Computed values

Formula & System & Method & Remark & Result \\
\hline
gas-phase ligand-exchange reaction ReF₆ + SiH₂Cl₂ → ReClF₅ + SiH₂ClF & - & transition-state theory with Eckart tunneling on ωB97M-V//ωB97X-D3(BJ) & not checked against measurements; strong spin-orbit coupling is left out & decadic logarithm of the reaction rate constant in cm³ per molecule per second at 100 °C in the high-pressure limit -30.0; decadic logarithm of the reaction rate constant in cm³ per molecule per second at 200 °C in the high-pressure limit -26.8; decadic logarithm of the reaction rate constant in cm³ per molecule per second at 300 °C in the high-pressure limit -24.7; decadic logarithm of the reaction rate constant in cm³ per molecule per second at 400 °C in the high-pressure limit -23.3 \\
formation of Ru(C₂H₅)Cl₂I(CO)₂ from RuCl₂(CO)₂ and CH₃CH₂I by gas-phase oxidative addition & - & transition-state theory with Eckart tunneling on r²SCAN-D4//ωB97X-D3(BJ) & the same calculation in ωB97M-V missed its lab check on rates; may be far slower at low pressure; backside and radical paths weren't searched & decadic logarithm of the reaction rate constant in cm³ per molecule per second at 100 °C in the high-pressure limit -21.2; decadic logarithm of the reaction rate constant in cm³ per molecule per second at 200 °C in the high-pressure limit -20.1; decadic logarithm of the reaction rate constant in cm³ per molecule per second at 300 °C in the high-pressure limit -19.2; decadic logarithm of the reaction rate constant in cm³ per molecule per second at 400 °C in the high-pressure limit -18.6 \\
the gas-phase ligand exchange SnH2Cl2 + AlH3 → SnH3Cl + AlH2Cl & - & transition-state theory with Eckart tunneling on ωB97M-V//ωB97X-D3(BJ) & not checked against measurements; part of the path wasn't followed, so the barrier may be higher; overstated, as the saddle lies below the reactants & decadic logarithm of the reaction rate constant in cm³ per molecule per second at 100 °C in the high-pressure limit -9.4; decadic logarithm of the reaction rate constant in cm³ per molecule per second at 200 °C in the high-pressure limit -9.4; decadic logarithm of the reaction rate constant in cm³ per molecule per second at 300 °C in the high-pressure limit -9.6; decadic logarithm of the reaction rate constant in cm³ per molecule per second at 400 °C in the high-pressure limit -10.0 \\
gas-phase reaction between SiH(CH₃)₃ and CF₃ yielding Si(CH₃)₃ and CHF₃ by abstraction & - & transition-state theory with Eckart tunneling on r²SCAN-D4//ωB97X-D3(BJ) & - & decadic logarithm of the reaction rate constant in cm³ per molecule per second at 100 °C in the high-pressure limit -14.2; decadic logarithm of the reaction rate constant in cm³ per molecule per second at 200 °C in the high-pressure limit -14.0; decadic logarithm of the reaction rate constant in cm³ per molecule per second at 300 °C in the high-pressure limit -13.9; decadic logarithm of the reaction rate constant in cm³ per molecule per second at 400 °C in the high-pressure limit -13.8 \\
homogeneous gas reaction Sn(CH₃)₄ + SiCl₂ → Sn(SiCl₂CH₃)(CH₃)₃ (bond insertion) & - & transition-state theory with Eckart tunneling on PW6B95-D3(BJ)//ωB97X-D3(BJ) & the same calculation in ωB97M-V missed its lab check on rates; may be far slower at low pressure & decadic logarithm of the reaction rate constant in cm³ per molecule per second at 100 °C in the high-pressure limit -20.9; decadic logarithm of the reaction rate constant in cm³ per molecule per second at 200 °C in the high-pressure limit -19.6; decadic logarithm of the reaction rate constant in cm³ per molecule per second at 300 °C in the high-pressure limit -18.7; decadic logarithm of the reaction rate constant in cm³ per molecule per second at 400 °C in the high-pressure limit -18.0 \\
gas-phase protolysis Pt(CH3)2(NH2)Cp + NH3 → Pt(CH3)(NH2)2Cp + CH4 & - & transition-state theory with Eckart tunneling on ωB97M-V//ωB97X-D3(BJ) & this method missed its lab check on rates & decadic logarithm of the reaction rate constant in cm³ per molecule per second at 100 °C in the high-pressure limit -38.0; decadic logarithm of the reaction rate constant in cm³ per molecule per second at 200 °C in the high-pressure limit -33.1; decadic logarithm of the reaction rate constant in cm³ per molecule per second at 300 °C in the high-pressure limit -29.7; decadic logarithm of the reaction rate constant in cm³ per molecule per second at 400 °C in the high-pressure limit -27.3 \\
the gas-phase protolysis Rh(Me-amd)(CO)2 + PH3 → Rh(PH2)(CO)2 + HMe-amd & HMe-amd: N,N'-dimethylacetamidine, Me-amd: N,N'-dimethylacetamidinate & transition-state theory with Eckart tunneling on ωB97M-V//ωB97X-D3(BJ) & this method missed its lab check on rates & decadic logarithm of the reaction rate constant in cm³ per molecule per second at 100 °C in the high-pressure limit -20.0; decadic logarithm of the reaction rate constant in cm³ per molecule per second at 200 °C in the high-pressure limit -18.6; decadic logarithm of the reaction rate constant in cm³ per molecule per second at 300 °C in the high-pressure limit -17.8; decadic logarithm of the reaction rate constant in cm³ per molecule per second at 400 °C in the high-pressure limit -17.1 \\
the gas-phase oxygen transfer Mo(EtCp)2 + N2O → MoO(EtCp)2 + N2 & - & transition-state theory with Eckart tunneling on ωB97M-V//ωB97X-D3(BJ) & this method missed its lab check on rates; in ωB97M-V at 300 °C it's limited by collisions, so only an upper bound; needs a change of spin, so may be far slower; another path, which needs no crossing of spins, may set the rate; overstated, as the saddle lies below the reactants; a far lower saddle may exist & log10 of the high-pressure-limit rate constant (cm³ molecule⁻¹ s⁻¹) for the singlet pathway at 100 °C -9.4; log10 of the high-pressure-limit rate constant (cm³ molecule⁻¹ s⁻¹) for the singlet pathway at 200 °C -9.4; log10 of the high-pressure-limit rate constant (cm³ molecule⁻¹ s⁻¹) for the singlet pathway at 300 °C -9.4; log10 of the high-pressure-limit rate constant (cm³ molecule⁻¹ s⁻¹) for the singlet pathway at 400 °C -9.7 \\
reaction CoCl₂(g) + SiH₂Cl₂(g) → Co(SiHCl₂)Cl(g) + HCl(g) & - & transition-state theory with Eckart tunneling on CCSD(T)//ωB97X-D3(BJ) & not checked against measurements; its basis overbinds saddles with such heavy atoms, so the barrier is probably too low & decadic logarithm of the reaction rate constant in cm³ per molecule per second at 100 °C in the high-pressure limit -31.6; decadic logarithm of the reaction rate constant in cm³ per molecule per second at 200 °C in the high-pressure limit -27.6; decadic logarithm of the reaction rate constant in cm³ per molecule per second at 300 °C in the high-pressure limit -25.0; decadic logarithm of the reaction rate constant in cm³ per molecule per second at 400 °C in the high-pressure limit -23.1 \\
gas-phase reaction MoH2Cp2 + Si(NH2)4 → MoH2(NH2)Cp + Si(NH2)3(cyclo[CHCHCHCHCH]) & second reactant: a molecular model of an amino group; surface modeled: silicon nitride & transition-state theory with Eckart tunneling on PBE0-D3(BJ)//ωB97X-D3(BJ) & not checked against measurements; another of the model's groups binds in the highest saddle, which may lie too low; a lower saddle may exist & decadic logarithm of the reaction rate constant in cm³ per molecule per second at 100 °C in the high-pressure limit -49.0; decadic logarithm of the reaction rate constant in cm³ per molecule per second at 200 °C in the high-pressure limit -42.0; decadic logarithm of the reaction rate constant in cm³ per molecule per second at 300 °C in the high-pressure limit -37.4; decadic logarithm of the reaction rate constant in cm³ per molecule per second at 400 °C in the high-pressure limit -34.2 \\
the gas-phase oxidative addition Ru(cymene) + HF → RuH(cymene)F & cymene: p-cymene & transition-state theory with Eckart tunneling on PW6B95-D3(BJ)//ωB97X-D3(BJ) (ωB97X-V for some structures) & the same calculation in ωB97M-V missed its lab check on rates; needs a change of spin, so may be far slower; may be far slower at low pressure & triplet-channel log₁₀[k_∞(100 °C)/(cm³ molecule⁻¹ s⁻¹)] -16.3; triplet-channel log₁₀[k_∞(200 °C)/(cm³ molecule⁻¹ s⁻¹)] -15.5; triplet-channel log₁₀[k_∞(300 °C)/(cm³ molecule⁻¹ s⁻¹)] -15.0; triplet-channel log₁₀[k_∞(400 °C)/(cm³ molecule⁻¹ s⁻¹)] -14.6 \\
the gas-phase protolysis Al(CH3)3 + CH3CH2OH → Al(CH3CH2O)(CH3)2 + CH4 & - & transition-state theory with Eckart tunneling on ωB97M-V//ωB97X-D3(BJ) & this method missed its lab check on rates; overstated, as the saddle lies below the reactants & decadic logarithm of the reaction rate constant in cm³ per molecule per second at 100 °C in the high-pressure limit -12.1; decadic logarithm of the reaction rate constant in cm³ per molecule per second at 200 °C in the high-pressure limit -12.6; decadic logarithm of the reaction rate constant in cm³ per molecule per second at 300 °C in the high-pressure limit -12.9; decadic logarithm of the reaction rate constant in cm³ per molecule per second at 400 °C in the high-pressure limit -13.1 \\
reaction SiF₄(g) + Si₂Cl₆(g) → SiCl₃SiF₃(g) + SiCl₃F(g) & - & transition-state theory with Eckart tunneling on r²SCAN-D4//ωB97X-D3(BJ) & not checked against measurements & decadic logarithm of the reaction rate constant in cm³ per molecule per second at 100 °C in the high-pressure limit -55.6; decadic logarithm of the reaction rate constant in cm³ per molecule per second at 200 °C in the high-pressure limit -46.9; decadic logarithm of the reaction rate constant in cm³ per molecule per second at 300 °C in the high-pressure limit -41.2; decadic logarithm of the reaction rate constant in cm³ per molecule per second at 400 °C in the high-pressure limit -37.1 \\
the gas-phase protolysis Rh(OH)2F4 + H2O → Rh(OH)3F3 + HF & - & transition-state theory with Eckart tunneling on ωB97M-V//ωB97X-D3(BJ) & this method missed its lab check on rates & decadic logarithm of the reaction rate constant in cm³ per molecule per second at 100 °C in the high-pressure limit -19.2; decadic logarithm of the reaction rate constant in cm³ per molecule per second at 200 °C in the high-pressure limit -17.9; decadic logarithm of the reaction rate constant in cm³ per molecule per second at 300 °C in the high-pressure limit -17.0; decadic logarithm of the reaction rate constant in cm³ per molecule per second at 400 °C in the high-pressure limit -16.4 \\
vapour-phase ligand metathesis PtH(CH₃)(1,5-C8H12) + SiH₄ → PtH₂(1,5-C8H12) + SiH₃CH₃ & cod: 1,5-cyclooctadiene & transition-state theory with Eckart tunneling on r²SCAN-D4//ωB97X-D3(BJ) & not checked against measurements & decadic logarithm of the reaction rate constant in cm³ per molecule per second at 100 °C in the high-pressure limit -25.9; decadic logarithm of the reaction rate constant in cm³ per molecule per second at 200 °C in the high-pressure limit -23.5; decadic logarithm of the reaction rate constant in cm³ per molecule per second at 300 °C in the high-pressure limit -21.8; decadic logarithm of the reaction rate constant in cm³ per molecule per second at 400 °C in the high-pressure limit -20.7 \\
the gas-phase protolysis MoH2(EtCp)2 + HCl → MoH(EtCp)2Cl + H2 & - & transition-state theory with Eckart tunneling on r²SCAN-D4//ωB97X-D3(BJ) & the same calculation in ωB97M-V missed its lab check on rates & decadic logarithm of the reaction rate constant in cm³ per molecule per second at 100 °C in the high-pressure limit -27.0; decadic logarithm of the reaction rate constant in cm³ per molecule per second at 200 °C in the high-pressure limit -24.1; decadic logarithm of the reaction rate constant in cm³ per molecule per second at 300 °C in the high-pressure limit -22.2; decadic logarithm of the reaction rate constant in cm³ per molecule per second at 400 °C in the high-pressure limit -20.7 \\
gas-phase proton-transfer ligand exchange between WO₂Cl₂ and CH₃CH(CH₃)OH forming WO₂(CH₃CH(CH₃)O)Cl + HCl & - & transition-state theory with Eckart tunneling on r²SCAN-D4//ωB97X-D3(BJ) & the same calculation in ωB97M-V missed its lab check on rates & decadic logarithm of the reaction rate constant in cm³ per molecule per second at 100 °C in the high-pressure limit -15.7; decadic logarithm of the reaction rate constant in cm³ per molecule per second at 200 °C in the high-pressure limit -15.6; decadic logarithm of the reaction rate constant in cm³ per molecule per second at 300 °C in the high-pressure limit -15.6; decadic logarithm of the reaction rate constant in cm³ per molecule per second at 400 °C in the high-pressure limit -15.6 \\
gas-phase ligand-exchange reaction WOF₄ + BCl₃ → WOClF₃ + BCl₂F & - & transition-state theory with Eckart tunneling on r²SCAN-D4//ωB97X-D3(BJ) & not checked against measurements & decadic logarithm of the reaction rate constant in cm³ per molecule per second at 100 °C in the high-pressure limit -17.1; decadic logarithm of the reaction rate constant in cm³ per molecule per second at 200 °C in the high-pressure limit -16.6; decadic logarithm of the reaction rate constant in cm³ per molecule per second at 300 °C in the high-pressure limit -16.2; decadic logarithm of the reaction rate constant in cm³ per molecule per second at 400 °C in the high-pressure limit -16.0 \\
gas-phase ligand-exchange reaction NiCl₂ + SiH₂Cl₂ → NiHCl + SiHCl₃ & - & transition-state theory with Eckart tunneling on ωB97M-V//ωB97X-D3(BJ) (ωB97X-V for some structures) & not checked against measurements & decadic logarithm of the reaction rate constant in cm³ per molecule per second at 100 °C in the high-pressure limit -19.1; decadic logarithm of the reaction rate constant in cm³ per molecule per second at 200 °C in the high-pressure limit -18.0; decadic logarithm of the reaction rate constant in cm³ per molecule per second at 300 °C in the high-pressure limit -17.2; decadic logarithm of the reaction rate constant in cm³ per molecule per second at 400 °C in the high-pressure limit -16.7 \\
protonolysis reaction MoF₅ + HN(CH₃)₂ → Mo(N(CH₃)₂)F₄ + HF in the gas phase & - & transition-state theory with Eckart tunneling on PBE0-D3(BJ)//ωB97X-D3(BJ) & the same calculation in ωB97M-V missed its lab check on rates; overstated, as the saddle lies below the reactants & decadic logarithm of the reaction rate constant in cm³ per molecule per second at 100 °C in the high-pressure limit -13.0; decadic logarithm of the reaction rate constant in cm³ per molecule per second at 200 °C in the high-pressure limit -13.4; decadic logarithm of the reaction rate constant in cm³ per molecule per second at 300 °C in the high-pressure limit -13.6; decadic logarithm of the reaction rate constant in cm³ per molecule per second at 400 °C in the high-pressure limit -13.7 \\
gas-phase ligand-exchange reaction CuI + SiCl₄ → CuCl + SiCl₃I & - & transition-state theory with Eckart tunneling on PBE0-D3(BJ)//ωB97X-D3(BJ) & not checked against measurements & decadic logarithm of the reaction rate constant in cm³ per molecule per second at 100 °C in the high-pressure limit -19.3; decadic logarithm of the reaction rate constant in cm³ per molecule per second at 200 °C in the high-pressure limit -18.1; decadic logarithm of the reaction rate constant in cm³ per molecule per second at 300 °C in the high-pressure limit -17.3; decadic logarithm of the reaction rate constant in cm³ per molecule per second at 400 °C in the high-pressure limit -16.7 \\
gas-phase protolysis TiCpCl3 + HI → TiCl3I + CpH & - & transition-state theory with Eckart tunneling on PW6B95-D3(BJ)//ωB97X-D3(BJ) & the same calculation in ωB97M-V missed its lab check on rates & decadic logarithm of the reaction rate constant in cm³ per molecule per second at 100 °C in the high-pressure limit -34.8; decadic logarithm of the reaction rate constant in cm³ per molecule per second at 200 °C in the high-pressure limit -30.6; decadic logarithm of the reaction rate constant in cm³ per molecule per second at 300 °C in the high-pressure limit -27.8; decadic logarithm of the reaction rate constant in cm³ per molecule per second at 400 °C in the high-pressure limit -25.8 \\
gas-phase ligand exchange Ta((CH3)3CN)(N(CH3)2)3 + Al(CH3)3 → Ta((CH3)3CN)(N(CH3)2)2(CH3) + Al(N(CH3)2)(CH3)2 & - & transition-state theory with Eckart tunneling on PBE0-D3(BJ)//ωB97X-D3(BJ) & not checked against measurements; overstated, as the saddle lies below the reactants; the pair may be trapped as a complex & decadic logarithm of the reaction rate constant in cm³ per molecule per second at 100 °C in the high-pressure limit -15.3; decadic logarithm of the reaction rate constant in cm³ per molecule per second at 200 °C in the high-pressure limit -15.7; decadic logarithm of the reaction rate constant in cm³ per molecule per second at 300 °C in the high-pressure limit -15.9; decadic logarithm of the reaction rate constant in cm³ per molecule per second at 400 °C in the high-pressure limit -16.0 \\
the gas-phase protolysis TaH(NH2)2Cp2 + NH3 → Ta(NH2)3Cp2 + H2 & - & transition-state theory with Eckart tunneling on r²SCAN-D4//ωB97X-D3(BJ) & the same calculation in ωB97M-V missed its lab check on rates & decadic logarithm of the reaction rate constant in cm³ per molecule per second at 100 °C in the high-pressure limit -23.9; decadic logarithm of the reaction rate constant in cm³ per molecule per second at 200 °C in the high-pressure limit -21.8; decadic logarithm of the reaction rate constant in cm³ per molecule per second at 300 °C in the high-pressure limit -20.3; decadic logarithm of the reaction rate constant in cm³ per molecule per second at 400 °C in the high-pressure limit -19.2 \\